hexagonal Mn-In compound MnIn [P6/mmm, no. 191], uniaxially strained by -1% along [11-20] / r²SCAN / average DOS within approximately ±0.2 eV of the Fermi level 0.492 states/eV per atom / spin polarization around the Fermi energy -45.56 % / maximum local spin moment 3.886 μB / energy difference ΔE with respect to the unstrained lattice 0.894 meV atom⁻¹ / tension-positive uniaxial stress -1.241 GPa
trigonal Ta-Nb-Mo compound TaNbMo4 [P-3m1, no. 164] / SCAN+rVV10 / average DOS within approximately ±0.2 eV of the Fermi level 0.446 states/eV per atom
rhombohedral strontium iron fluoride SrFeF6 [R-3, no. 148] / SOGGA11 (remark: doubtful: the average over energy may be far from the value at the Fermi level itself, and can even change the other way) / average DOS within approximately ±0.2 eV of the Fermi level 1.012 states/eV per atom
rhombohedral magnesium lead iron sulfide MgPb2Fe2S5 [R3m, no. 160] / GGA-PBEsol / average DOS within approximately ±0.2 eV of the Fermi level 0.734 states/eV per atom / spin polarization around the Fermi energy -75.97 % / maximum local spin moment 3.346 μB
orthorhombic ruthenium silicide RuSi [Immm, no. 71] / rev-vdW-DF2 / average DOS within approximately ±0.2 eV of the Fermi level 0.435 states/eV per atom / Fermi-surface average of vF 4.245 10⁵ m/s
ZrTa2C2 [Immm] / r²SCAN+D3(BJ) / average DOS within approximately ±0.2 eV of the Fermi level 0.302 states/eV per atom
rhombohedral Sr-Mg-Zn compound SrMgZn2 [R3m, no. 160] / HSE / average DOS within approximately ±0.2 eV of the Fermi level 0.466 states/eV per atom / Fermi-surface average of vF 6.702 10⁵ m/s
C11b Cr2Al [I4/mmm], +1.6% biaxial strain in the (110) plane, other dimensions held / TM / average DOS within approximately ±0.2 eV of the Fermi level 0.840 states/eV per atom / Fermi-surface average of vF 2.785 10⁵ m/s / energy difference ΔE with respect to the unstrained lattice 9.023 meV atom⁻¹ / half-trace of the in-plane stress tensor (compression negative) 7.114 GPa
TiZr2Mo [Fm-3m] / r²SCAN / average DOS within approximately ±0.2 eV of the Fermi level 1.829 states/eV per atom / Fermi-surface average of vF 3.462 10⁵ m/s
Au2As [Fm-3m] / WC / average DOS within approximately ±0.2 eV of the Fermi level 0.289 states/eV per atom / Fermi-surface average of vF 8.325 10⁵ m/s
orthorhombic Sr-Pd compound SrPd [Cmcm, no. 63] / SG4 / average DOS within approximately ±0.2 eV of the Fermi level 0.290 states/eV per atom / Fermi-surface average of vF 3.570 10⁵ m/s
tetragonal Zn2GeSiSb4 [I-42m, no. 121] / GGA-PBEsol / average DOS within approximately ±0.2 eV of the Fermi level 0.101 states/eV per atom / GH 27.33 GPa / Young's modulus E in the Hill approximation 70.25 GPa / C11 80.62 GPa / C12 41.15 GPa / C13 41.67 GPa
tetragonal Sc-Ta-Al compound ScTa2Al4 [I4/mmm, no. 139] / AM05 / average DOS within approximately ±0.2 eV of the Fermi level 0.410 states/eV per atom
rhombohedral Sr-Ag-Zn-Ga compound SrAgZnGa [R3m, no. 160] / GGA-PBEsol / average DOS within approximately ±0.2 eV of the Fermi level 0.536 states/eV per atom / Fermi-surface average of vF 5.297 10⁵ m/s / GH 22.03 GPa / Young's modulus E in the Hill approximation 57.16 GPa / C11 104.2 GPa / C12 38.10 GPa
α-TiAu, under +2.25% shear between [110] and [001] / r²SCAN / average DOS within approximately ±0.2 eV of the Fermi level 0.498 states/eV per atom / Fermi-surface average of vF 4.386 10⁵ m/s / energy difference ΔE with respect to the unstrained lattice 2.377 meV atom⁻¹ / τ 2.056 GPa
tetragonal Zr-Hg compound Zr5Hg [P4/mmm, no. 123] / HSE / average DOS within approximately ±0.2 eV of the Fermi level 1.014 states/eV per atom
cubic indium nickel antimonide InNiSb [F-43m, no. 216] / r²SCAN / average DOS within approximately ±0.2 eV of the Fermi level 0.345 states/eV per atom / Fermi-surface average of vF 7.481 10⁵ m/s / GH 37.31 GPa / Young's modulus E in the Hill approximation 99.01 GPa / C11 155.3 GPa / C12 65.44 GPa
1T-VSe2 [P-3m1, no. 164], under +4.5% shear between [1-100] and [11-20] / r²SCAN+D3(BJ)+SOC / average DOS within approximately ±0.2 eV of the Fermi level 0.409 states/eV per atom / maximum local spin moment 1.352 μB / magnitude of the largest atomic orbital magnetic moment 0.025 μB
Sr2Cd3O5 [Immm] / GGA-PBEsol / average DOS within approximately ±0.2 eV of the Fermi level 0.091 states/eV per atom
tetragonal LaYMo2B2N2 [P4mm, no. 99] / GGA-PBEsol / average DOS within approximately ±0.2 eV of the Fermi level 0.235 states/eV per atom / GH 82.76 GPa / Young's modulus E in the Hill approximation 216.3 GPa / C11 257.2 GPa / C12 212.0 GPa / C13 87.63 GPa
orthorhombic Ta-V-W compound TaVW2 [Imm2, no. 44] / r²SCAN / average DOS within approximately ±0.2 eV of the Fermi level 0.789 states/eV per atom / Fermi-surface average of vF 4.852 10⁵ m/s / ħω_p (directional average) 6.415 eV / directionally averaged resistivity–mean free path product 7.302 10⁻¹⁶ Ω m²
monoclinic Sn5C4Ge [Cm, no. 8] / HSE / average DOS within approximately ±0.2 eV of the Fermi level 0.022 states/eV per atom
orthorhombic niobium tungsten titanium silicide Nb2WTiSi4 [Pmm2, no. 25] / r²SCAN+SOC / average DOS within approximately ±0.2 eV of the Fermi level 0.442 states/eV per atom
ZrSi [Fm-3m] / GGA-PBEsol / average DOS within approximately ±0.2 eV of the Fermi level 0.247 states/eV per atom / Fermi-surface average of vF 4.493 10⁵ m/s / ħω_p (directional average) 2.663 eV / directionally averaged resistivity–mean free path product 35.26 10⁻¹⁶ Ω m² / relative total energy (Cmcm phase taken as zero) 279.8 meV atom⁻¹